1. HfSe3 (space group P21/m), sheet, 2 layers: rVV10 theoretical smallest direct gap 0.484 eV